DFT results

Compound; Symmetry; Functional; Result; experiment
HgNbO3; C2/m; HSE06; "theoretical Eg^dir 4.04 eV; volumetric mass density 6.28 g/cm3; energy relative to competing phases 20 meV atom⁻¹"; -
Na3GaP2; Ibam; HSE06; theoretical Eg^dir 1.98 eV; -
Rb2AgRhBr6; P-3m1; PBEsol; theoretical Eg^dir 1.12 eV; -
Cs2SrH2F2; I4/mmm; r2SCAN+rVV10; theoretical Eg^dir 4.11 eV; -
Li2HgO2; I4/mmm; HSE06; theoretical Eg^dir 4.53 eV; -
silver tricyanomethanide (AgC4N3); P21/m; HSE06; theoretical Eg^dir 3.59 eV; -
LiGa3Sb2Se2; P-4m2; HSE06; theoretical Eg^dir 0.71 eV; -
stannous sulfate (SnSO4); Pnma; HSE06; "theoretical Eg^dir 5.25 eV; theoretical band gap with SOC 4.90 eV; volumetric mass density 3.81 g/cm3; energy relative to competing phases 16 meV atom⁻¹"; density = 4.15 g/cm³
CaZnPF; P4/nmm; HSE06; "theoretical Eg^dir 2.10 eV; volumetric mass density 3.88 g/cm3; energy relative to competing phases 49 meV atom⁻¹"; -
yttrium orthoaluminate (YAlO3); Pnma; HSE06; theoretical Eg^dir 7.36 eV; -
BiSeCl; Pnma; HSE06; theoretical Eg^dir 2.18 eV; -
ordered Cs0.2Li0.8Cl; Amm2; HSE06; theoretical Eg^dir 6.77 eV; -
Li2SrNb2O7; Cmcm; HSE06; "theoretical Eg^dir 3.23 eV; volumetric mass density 4.73 g/cm3; energy relative to competing phases 6 meV atom⁻¹"; -
Rb2AuNbS4; P21/m; HSE06; theoretical Eg^dir 2.48 eV; -
CaZrNI3; P21/c; HSE06; "theoretical Eg^dir 2.33 eV; theoretical band gap with SOC 2.13 eV"; -
Tl2BeSiTe4; I-42m; HSE06; theoretical Eg^dir 0.81 eV; -
Na2TlBO3; Pmmn; HSE06; theoretical Eg^dir 3.71 eV; -
Rb2Au3TlSb2; R-3m; HSE06; theoretical Eg^dir 0.98 eV; -
BiSbO3; P21/c; r2SCAN; theoretical Eg^dir 2.78 eV; -
silver hydrosulfide (AgSH); R3m; HSE06; theoretical Eg^dir 1.79 eV; -
K2Sn2SbAs; Pmc21; r2SCAN; theoretical Eg^dir 0.64 eV; -
Li2TiWO6; R3; HSE06; "theoretical Eg^dir 4.54 eV; theoretical band gap with SOC 4.38 eV"; -
ScCuAsBr; P-3m1; HSE06; theoretical Eg^dir 2.02 eV; -
lautite (CuAsS); Pnma; HSE06; "theoretical Eg^dir 0.86 eV; volumetric mass density 4.80 g/cm3; energy relative to competing phases -36 meV atom⁻¹"; CuAsS (lautite, Pna21): density = 4.9 g/cm³ (measured)
KRhTe2; R-3m; HSE06; theoretical Eg^dir 1.35 eV; -
BeGeF6; R-3; r2SCAN; theoretical Eg^dir 7.07 eV; -
Tl2PtI6; Fm-3m; HSE06; theoretical Eg^dir 0.97 eV; -
Ag2CuSbS4; Pmn21; HSE06; theoretical Eg^dir 0.82 eV; -
cubic elpasolite CLLB; -; HSE06; theoretical Eg^dir 5.32 eV; -
Li3IrH4; Cmcm; HSE06; theoretical Eg^dir 0.72 eV; -
potassium hexahydridosilicate (K2SiH6); P63mc; HSE06; theoretical Eg^dir 3.39 eV; -
RbBaBi; Pnma; HSE06; "theoretical Eg^dir 0.70 eV; volumetric mass density 5.21 g/cm3; energy relative to competing phases 71 meV atom⁻¹"; -